Calculated properties

We ran G0W0@ωB97X-D3(BJ)//ωB97X-D3(BJ) on gaseous Zr(CH2Ph)Cl3 (name: (benzyl)trichlorozirconium) (remark: not checked against measurements) and found that its BE of occupied level 25 (levels counted from the highest, degeneracies grouped) is 24.6 eV, its BE of occupied level 26 (levels counted from the highest, degeneracies grouped) is 24.6 eV, its BE of occupied level 27 (levels counted from the highest, degeneracies grouped) is 27.2 eV and its BE of occupied level 28 (levels counted from the highest, degeneracies grouped) is 37.8 eV.

We ran G0W0@ωB97X-D3(BJ)//ωB97X-D3(BJ) on gaseous PtCl2(tmeda) (name: dichloro(tetramethylethylenediamine)platinum) (remark: not checked against measurements) and found that its BE of occupied level 25 (levels counted from the highest, degeneracies grouped) is 23.7 eV, its BE of occupied level 26 (levels counted from the highest, degeneracies grouped) is 25.4 eV, its BE of occupied level 27 (levels counted from the highest, degeneracies grouped) is 29.7 eV and its BE of occupied level 28 (levels counted from the highest, degeneracies grouped) is 30.3 eV.

When gaseous Mo(Me-amd) (name: (N,N'-dimethylacetamidinato)molybdenum) is calculated with G0W0@ωB97X-D3(BJ)//ωB97X-D3(BJ) (remark: not checked against measurements), the BE of occupied level 25 (levels counted from the highest, degeneracies grouped) is 26.4 eV and the BE of occupied level 26 (levels counted from the highest, degeneracies grouped) is 28.8 eV.

When gaseous AlMe(dmae) (name: (2-dimethylaminoethoxo)(methyl)aluminium) is calculated with G0W0@ωB97X-D3(BJ)//ωB97X-D3(BJ) (remark: not checked against measurements), the BE of occupied level 25 (levels counted from the highest, degeneracies grouped) is 30.2 eV.

We ran G0W0@ωB97X-D3(BJ)//ωB97X-D3(BJ) on gaseous triaz (name: the neutral radical of the 1,3-diisopropyltriazenido ligand) (remark: not checked against measurements) and found that its BE of occupied level 25 (levels counted from the highest, degeneracies grouped) is 28.3 eV and its BE of occupied level 26 (levels counted from the highest, degeneracies grouped) is 32.7 eV.

We ran G0W0@ωB97X-D3(BJ)//ωB97X-D3(BJ) on gaseous MnCp(CO)(NCMe) (name: (acetonitrile)(carbonyl)(cyclopentadienyl)manganese) (remark: not checked against measurements; a ground state's spin is unsure) and found that its BE of occupied level 25 (levels counted from the highest, degeneracies grouped) is 32.3 eV.